{"compound": "Sb2S3", "system": "sheet", "method": "PBEsol", "formation energy [eV per atom]": -0.3}
{"compound": "rhombohedral Sn₄SeSO₆", "space_group": "No. 160", "method": "MACE-MPA-0 (machine-learned potential)", "S-wave velocity of the polycrystalline material [km s⁻¹]": 2.552, "elastic-constant Debye temperature TD [K]": 326.9}
{"compound": "hexagonal cadmium(II) telluride", "system": "neutral Cd vacancy (VCd), 36-atom supercell", "method": "AM05", "remark": "doubtful", "net spin magnetic moment per cell [μB]": 0.424, "largest single-site spin moment (m_max) [μB]": 0.062}
{"compound": "monoclinic W₂MoS₆", "space_group": "No. 8", "system": "ultrathin sheet, 2-layer stack", "method": "PBE", "remark": "doubtful", "E_vac − E_VBM [eV]": 5.3}
{"compound": "monoclinic ordered Sn₀.₅Ge₀.₅Se₂", "space_group": "No. 12", "system": "ultrathin sheet, 3-layer stack", "method": "PBE+D3(BJ)", "E_vac − E_VBM [eV]": 5.7}
{"compound": "BiSb3SeTe5", "space_group": "Cm", "system": "(010) surface, 6.4 Å film", "method": "PBEsol", "work function [eV]": 4.7}
{"compound": "monoclinic AgCu₂Sn", "space_group": "No. 11", "system": "Fe-on-Cu substitution (FeCu) (next to 2 Ag, 6 Cu and 4 Sn), doped with 12.5% iron", "method": "LDA", "lattice parameter along the a axis [Å]": 4.808, "lattice parameter b [Å]": 4.360, "lattice parameter c [Å]": 5.620, "⟨dNN⟩ (dopant site, 12-fold coordination) [Å]": 2.701, "atomic volume change ΔΩ/Ω0 [%]": -0.492}
{"compound": "Zn4Sn3GeO12", "space_group": "Cm", "method": "MACE-MPA-0 (machine-learned potential)", "highest phonon frequency at q = 0 for the cell used in the calculation [cm⁻¹]": 821.5}